First-principles data

Hf₃NbZn₈ (No. 160) by DFT-r2SCAN -> average Bader volume per Hf atom 16.3 Å^3, average Bader volume per Nb atom 18.4 Å^3, average Bader volume per Zn atom 15.2 Å^3
BaTl₄ (No. 12) by DFT-r2SCAN -> DOS at the Fermi level 0.40 per eV per atom
CaCoGe₂Pt (No. 119) by DFT-r2SCAN -> mean atomic volume 18 Å^3/atom
Ba₄O₆Rh (No. 139) by DFT-r2SCAN -> net magnetic moment μ 0.1 Bohr magnetons per atom
BaCaSn (P4/nmm) by r2SCAN + spin-orbit coupling -> valence-band spin-splitting energy 0.00 meV, valence-band linear Rashba/Dresselhaus spin-splitting coefficient 0.00 eV Å, spin-splitting energy ΔE (CB) 0.00 meV, coefficient α of the linear-in-k spin splitting in the conduction band 0.00 eV Å
HfIrSn (No. 189) by DFT-r2SCAN (remark: metallic, and in good metals electrons carry most of the heat) -> K/G 2.51, P-wave velocity V_P 4.39 km s⁻¹, transverse elastic wave velocity v_t 2.24 km s⁻¹, mean sound velocity v_m 2.51 km s⁻¹, Debye temperature θ_D 280 K, minimum lattice thermal conductivity 0.69 W m⁻¹ K⁻¹
CsCl-type cesium iodide by r2SCAN+rVV10 -> average Bader volume per Cs atom 39.2 Å^3, average Bader volume per I atom 54.1 Å^3
C₂₂H₁₆Cl₄CuS₁₈ (No. 2) by r2SCAN+rVV10 -> calculated E_g 0.6 eV
SrCaB12 (P4/mmm) by DFT-r2SCAN -> lightness in the CIE L*a*b* color space 62, a* value -2, CIELAB b* -5, C* value in CIELAB color space 6
Au₃Pd₂Sr₃ (No. 63) by DFT-r2SCAN -> NN Pd–Au separation 2.68 Å, NN Sr–Au separation 3.18 Å, NN Sr–Pd separation 3.21 Å
GaLiNiZr (No. 216) by DFT-HSE06 -> calculated E_g 1.1 eV
CaLaIrGe2 (C2/m) by DFT-r2SCAN -> formation energy from the elements -0.8 eV per atom
NiSn₂Ta₆ (No. 189) by DFT-r2SCAN -> G 71.8 GPa, Young's modulus (Y) 191 GPa, Poisson ratio 0.33, ρ 14.1 g/cc, bulk modulus B 185 GPa, universal anisotropic index 0.04
Cl₆InU (No. 148) by r2SCAN+U -> zz component of the In electric-field-gradient tensor in its principal axis system 0.21 ×10²¹ V/m², η_Q(In) 0.05, magnitude of the In quadrupole coupling constant 3.99 MHz, frequency of the uppermost In NQR line 0.664 MHz, zz component of the Cl electric-field-gradient tensor in its principal axis system 6.04 ×10²¹ V/m², η_Q(Cl) 0.35
AgCl₆V (No. 148) by DFT-r2SCAN -> electron effective mass 1.50 m0
GaIn₃Pt₄Sr₂ (No. 115) by DFT-r2SCAN -> magnitude of the Ga quadrupole coupling constant 11.4 MHz, frequency of the uppermost Ga NQR line 5.71 MHz
Al₃Te₄ (No. 166) by r2SCAN+rVV10 (remark: metallic, and in good metals electrons carry most of the heat) -> K/G 1.82, P-wave velocity V_P 3.48 km s⁻¹, transverse elastic wave velocity v_t 1.96 km s⁻¹, mean sound velocity v_m 2.18 km s⁻¹, Debye temperature θ_D 216 K, minimum lattice thermal conductivity 0.46 W m⁻¹ K⁻¹
Fe₆HfSn₆ (No. 191) by DFT-r2SCAN -> mean atomic volume 17 Å^3/atom
B₂CrO₆Y (No. 148) by r2SCAN+U -> B_0 177 GPa
Ca4Au5Si3 (Cm) by DFT-r2SCAN -> Ca-3d N(E_F) per eV per Ca atom 0.36, Au-5d N(E_F) per eV per Au atom 0.069, Si-3p N(E_F) per eV per Si atom 0.39
AlIn₂Sr₂ (No. 12) by DFT-r2SCAN -> average partial charge on strontium by Bader partitioning 1.31 e, average partial charge on indium by Bader partitioning -1.24 e, average partial charge on aluminum by Bader partitioning -0.15 e
Cs₂Pa₂Se₆U (No. 12) by r2SCAN+rVV10 -> calculated SOC-corrected band gap 0.00 eV
In₂OSc₄ (No. 139) by DFT-r2SCAN -> calculated E_g 0.0 eV
AlCuGe₂Sr (No. 119) by DFT-r2SCAN -> average partial charge on strontium by Bader partitioning 1.36 e, average partial charge on copper by Bader partitioning -0.17 e, average partial charge on aluminum by Bader partitioning 1.66 e, average partial charge on germanium by Bader partitioning -1.43 e